rVV10 predicts that a tantalum-on-molybdenum substitution (TaMo) (next to 3 S and 3 Se) in Mo2WS3Se3 [P3m1] (on 1 of 8 sublattice sites) has a substitution energy of -0.50 eV. DFT-LDA gives antifluorite Rb2O [Fm-3m] a calculated smallest direct gap of 2.515 eV. DFT (PBEsol) predicts that the (10-10) surface of MnCoGe [P63/mmc] (3.5 Å film) has a density of states within about 0.2 eV of the Fermi level of 1.048 states/eV per atom, a spin polarisation near the Fermi level of -55.81 % and a largest spin moment on one atom of 2.917 μB. PET-MAD-S 1.6 (machine-learned potential) gives a germanium-on-antimony substitution (GeSb) in Sn3Mg4Ba2Sb [P-4m2] (on 1 of 4 sublattice sites) a substitution energy of 0.58 eV. DFT (r2SCAN) predicts that TaHfS2Se2 [Cm] has a density of states within about 0.4 eV of the Fermi level of 0.323 states/eV per atom. DFT (PBEsol) predicts that the (100) surface of Ga2InBaGe [C2] (slab thickness = 9.7 Å) has a mean distance to the nearest neighbour of 2.777 Å, a distance between the film's outermost nuclei of 7.917 Å and a shortest distance between two atoms of 2.530 Å. AM05 gives a calcium-on-zinc substitution (CaZn) in zinc aluminate spinel (on 1 of 8 sublattice sites) (remark: doubtful: it includes the strain energy of another functional's geometry) a substitution energy of -2.05 eV. DFT (r2SCAN) predicts that an iridium-on-tin substitution (IrSn) in TiSn2O4 [P42/mbc] (on 1 of 8 sublattice sites) has a lattice constant c of 6.092 Å, a mean distance from the doped site to its 3 nearest neighbours of 1.992 Å and a change in volume per atom of -2.233 %. PET-OMAD-S (machine-learned potential) gives Ru5Nb2Ti3 [P2/m] (remark: without LO-TO splitting) a highest zone-center phonon of 301 cm⁻¹. PET-OMat-S (machine-learned potential) predicts that CuAg2Co2 [C2/m] has a bulk modulus of 117 GPa. DFT (r2SCAN) predicts that GaAlSr2P4O16 [C2/m] has a density of states within about 0.4 eV of the Fermi level of 0.604 states/eV per atom and an energy of mixing from SrGaP2O8 and SrAlP2O8 in the C2/m structure of 1.734 meV/atom. DFT-LDA predicts that the (100) surface of CoNi2Zn [I4/mmm] (3.5 Å film) has a work function of 4.67 eV. DFT (r2SCAN) predicts that the (10-10) surface of BaNi2Ge [P63/mmc] (7.1 Å film) has a surface energy of 1.25 J/m². DFT (r2SCAN) gives the (110) surface of LaY3Ag2 [P4/mmm] (10.1 Å film) a mean distance to the nearest neighbour of 3.076 Å, a distance between the film's outermost nuclei of 7.671 Å and a shortest distance between two atoms of 2.989 Å. hybrid DFT (HSE06) predicts that a (010) film of NiYb (about 10 Å thick) has a work function of 3.25 eV. DFT-LDA predicts that the (010) surface of ordered InP0.5Sb0.5 [Cm] (slab thickness = 10.9 Å) (remark: doubtful: it includes the strain energy of another functional's geometry) has a surface energy of 0.61 J/m². MS0 gives GaCs6BAs4 [C2] an energy of mixing from Cs3BAs2 and Cs3GaAs2 in the C2/c structure of 6.609 meV/atom. DFT (r2SCAN) gives AgSr2O2Br [R-3m] a calculated band gap of 3.25 eV. DFT (PBEsol) gives Ni2Ti6N [C2/m] a density of states within about 0.2 eV of the Fermi level of 0.857 states/eV per atom, a shear modulus (Hill average) of 60.17 GPa, a Young's modulus (Hill average) of 160.2 GPa, a Poisson's ratio (Hill average) of 0.331, a longitudinal speed of sound in a polycrystal of 6.500 km/s and a transverse speed of sound in a polycrystal of 3.266 km/s. r²SCAN+D3(BJ) predicts that a tungsten-on-niobium substitution (WNb) in Ga2Nb3C [P4132] (on 1 of 12 sublattice sites) has a substitution energy of 1.22 eV. hybrid DFT (HSE06) predicts that a (100) surface slab of AgAuPd (~9 Å thick, indexed on the ordered crystal's axes, outermost Ag replaced by Cd) has a work function of 4.60 eV. DFT (r2SCAN) gives a neutral aluminum antisite on the yttrium site (AlY) in Sn2Al3RhY3 [P31m] (supercell of 27 atoms) a mean outward shift of the defect site's first shell of neighbours of -0.026 Å and a largest shift of a host atom of 0.115 Å. hybrid DFT (HSE06) gives the (110) surface of AuPd2Hf [P4/mmm] (slab thickness = 4.8 Å) (remark: doubtful: it includes the strain energy of another functional's geometry) a surface energy of 1.33 J/m². DFT (r2SCAN) gives Sn2Ti3Zr3Si [P-62m] a formation energy of -0.69 eV per atom.